DFT results

| crystal | symmetry | system | method | remark | result |
|---|---|---|---|---|---|
| NbW₅ intermetallic | P3̄m1 | - | DFT-PBEsol | - | lowest zone-center optical phonon frequency (negative if imaginary) 152.3 cm-1; basal-plane resistivity due to electron-phonon scattering at 300 K 3.924 micro-ohm cm; c-axis resistivity due to electron-phonon scattering at 300 K 4.015 micro-ohm cm; electron-phonon coupling constant λ 0.210; electronic mean free path at T = 300 K 23.67 nm |
| Bi₂AsN | P4/mmm | - | HISS | without LO-TO splitting | highest-frequency Γ mode without LO–TO splitting 121 cm-1 |
| rubidium lithium selenide RbLiSe | P6̄m2 | - | AM05 | - | CBM effective mass 0.28 m0 |
| calcium aluminum oxide CaAl₂O₄ | Cmcm | - | DFT (r2SCAN) | - | static ε_r 29.7 |
| La₂Sc₃P₄As | Imm2 | +2.4% equibiaxial strain in (010), other strain components zero | DFT (r2SCAN) | - | lowest zone-center optical phonon frequency (negative if imaginary) 62.95 cm-1 |
| LaScCu2 | P4/mmm | on the lattice of LaScZn2 | DFT (r2SCAN) | - | avg. NN distance r_NN 2.930 Å; average Cu-site bond length (13 nearest neighbors) 3.185 Å |
| Sn₂Ge₅C | R3m | - | HSE03 | - | density of states N(E) averaged over approximately E_F ± 0.2 eV 0.208 states/eV per atom |
| titanium nickel silicide TiNi₂Si | P6₃/mmc | in the ScNi₂Si lattice | DFT-PBEsol | - | density of states N(E) averaged over approximately E_F ± 0.2 eV 0.855 states/eV per atom |
| CsClF₆ | R3̄ | ε_biax = +1.6% in the (0001) plane | DFT (r2SCAN) | - | mean atomic volume 17.7 Å^3/atom |
| 1T-HfSe₂ | P3̄m1 | - | rev-vdW-DF2 | - | mean atomic volume 24.9 Å^3/atom |
| barium zinc silver germanide BaZn₂AgGe | I4mm | - | DFT-PBEsol | - | ρ_0λ within the basal plane 14.29 10⁻¹⁶ Ω m²; out-of-plane (c-axis) ρλ product 16.76 10⁻¹⁶ Ω m²; VRH Poisson's ratio 0.294; polycrystalline P-wave velocity 3.804 km/s; transverse wave speed c_T in a polycrystalline solid 2.056 km/s; Debye temperature derived from elastic moduli 245.6 K |
| barium calcium copper silicide BaCaCu₄Si₄ | Cmmm | - | DFT-PBEsol | - | theoretical bandgap energy 0.00 eV |
| PbSiP₂ | I4̄2d | - | PET-OMAD-S (machine-learned potential) | - | mean atomic volume 22.0 Å^3/atom |
| barium iridium zinc oxide Ba₂IrZnO₆ | Fm3̄m | pressurized to 3 GPa | AM05+U | not the ground state | magnetic moment per atom 0.23 μ_B/atom |
| ZrVAg intermetallic | P4/nmm | pressurized to 7.5 GPa | DFT-PBEsol | - | theoretical bandgap energy 0.00 eV |
| CaMg₅Bi₄ intermetallic | P3̄m1 | - | HSEsol | - | theoretical min. direct gap 0.600 eV |